Simulation summary

According to PBEsol, the V_In^{0} defect in CaCu2In (Pmma, No. 51) (supercell size: 32 atoms, reference: pure elements) has a defect formation enthalpy ΔHf of 1.61 eV.
At the PBEsol level, the F_i^{0} defect in F2Hg3S2 (I213, No. 199) (supercell size: 28 atoms, reference: pure elements) shows a defect formation enthalpy ΔHf of -0.17 eV.
According to r2SCAN, a neutral Te-on-S antisite in Cd2Zn2STe3 (Pm) (32-atom cell, from the pure elements) has a defect formation enthalpy ΔHf of 0.68 eV.
At the PBEsol level, the V_Sr^{0} defect in CaIrLaSr2 (P4/mmm, No. 123) (supercell size: 30 atoms, reference: pure elements) shows a defect formation enthalpy ΔHf of 1.20 eV.
At the PBEsol level, the V_Ge^{0} defect (6-fold site) in Ge4Ni2Pd (R-3m, No. 166) (supercell size: 28 atoms, reference: pure elements) shows a defect formation enthalpy ΔHf of 2.05 eV.
According to PBEsol, the Mg_Cu^{0} defect in Au3CuMg4 (R-3m, No. 166) (supercell size: 32 atoms, reference: pure elements) has a defect formation enthalpy ΔHf of -0.06 eV.
At the HSE06 level, the Ti_Pt^{0} defect in Al2NiPtTi2 (P-6m2, No. 187) (supercell size: 36 atoms, reference: pure elements) (remark: doubtful: it includes the strain energy of another functional's geometry) shows a defect formation enthalpy ΔHf of 2.34 eV.
According to r2SCAN+rVV10, the Pd_Au^{0} defect (8-fold site) in Au4PdSr (P-6m2, No. 187) (supercell size: 36 atoms, reference: pure elements) has a defect formation enthalpy ΔHf of -0.19 eV.
According to PBEsol, the Hf_i^{0} defect in Ge3HfLa2Rh4 (P-4m2, No. 115) (supercell size: 30 atoms, reference: pure elements) has a defect formation enthalpy ΔHf of 2.94 eV.
According to r2SCAN, the V_S^{0} defect in beta-CoO4S (supercell size: 48 atoms, reference: pure elements) (remark: not the ground state) has a defect formation enthalpy ΔHf of 8.44 eV.
According to SevenNet-0 (machine-learned potential), a neutral Mn-on-Sb antisite (4-fold site) in CaMnSb2 (P4/nmm) (32-atom cell, from the pure elements) (remark: not the ground state) has a defect formation enthalpy ΔHf of 2.50 eV.
According to AM05, a neutral Na-on-K antisite in KNa2Ag3P2 (R-3m) (32-atom cell, from the pure elements) (remark: doubtful: it includes the strain energy of another functional's geometry) has a defect formation enthalpy ΔHf of 0.43 eV.
According to optB88-vdW, the V_Y^{0} defect (next to 4 Pd and 4 Zn) in Pd2Y3Zn (P-3m1, No. 164) (supercell size: 36 atoms, reference: pure elements) (remark: doubtful: it includes the strain energy of another functional's geometry) has a defect formation enthalpy ΔHf of 1.88 eV.
According to rVV10, the V_Rh^{0} defect in LiRhSnZr (F-43m, No. 216) (supercell size: 32 atoms, reference: pure elements) (remark: doubtful: it includes the strain energy of another functional's geometry) has a defect formation enthalpy ΔHf of 3.29 eV.
According to r2SCAN, the Vac_O^{0} defect (next to 2 Ru) in Mo2O10RuV (P4, No. 75) (supercell size: 28 atoms, reference: pure elements) (remark: doubtful) has a defect formation enthalpy ΔHf of 3.65 eV.
At the MS-PBEl level, the V_Y^{0} defect (next to 3 As, 1 S and 2 Te) in As3S2TeY6 (C2/m, No. 12) (supercell size: 36 atoms, reference: pure elements) (remark: doubtful: it includes the strain energy of another functional's geometry) shows a defect formation enthalpy ΔHf of 2.12 eV.
According to r2SCAN, the V_Cr^{0} defect (4-fold site) in Cr6MgP4 (P-6m2, No. 187) (supercell size: 33 atoms, reference: pure elements) (remark: doubtful: it relaxed to a cell whose proportions differ from the given one's by over 8%) has a defect formation enthalpy ΔHf of 0.19 eV.
At the r2SCAN level, the In_Sc^{0} defect in InMgNSc2 (P4/mmm, No. 123) (supercell size: 30 atoms, reference: pure elements) shows a defect formation enthalpy ΔHf of 3.03 eV.
According to HSE06, the V_P^{0} defect in P2Ru3 (P-3m1, No. 164) (P-rich limit, 30-atom supercell) (remark: doubtful: it includes the strain energy of another functional's geometry) has a defect formation enthalpy ΔHf of 5.52 eV.
At the PBEsol level, the V_Cu^{0} defect (next to 12 Cu) in Cu5Ru (C2/m, No. 12) (Ru-rich limit, 30-atom supercell) shows a defect formation enthalpy ΔHf of 1.32 eV.
According to PBEsol, the Te_i^{0} defect in SeTe3W2 (P-3m1, No. 164) (supercell size: 48 atoms, reference: pure elements) (remark: doubtful: it includes the strain energy of another functional's geometry) has a defect formation enthalpy ΔHf of 2.50 eV.
At the r2SCAN+rVV10 level, a neutral Ga vacancy (site 2 of 2) in GaAlP2 (Pmm2) (48-atom cell, from the pure elements) shows a defect formation enthalpy ΔHf of 4.94 eV.
According to r2SCAN, the V_Sn^{0} defect (next to 3 In, 4 Ni and 2 Rh) in In3Ni5RhSn3 (Pmm2, No. 25) (supercell size: 24 atoms, reference: pure elements) has a defect formation enthalpy ΔHf of 1.91 eV.
According to HSE06, the V_La^{0} defect in BiLaPd6 (P4/mmm, No. 123) (supercell size: 32 atoms, reference: pure elements) (remark: doubtful: it includes the strain energy of another functional's geometry) has a defect formation enthalpy ΔHf of 4.91 eV.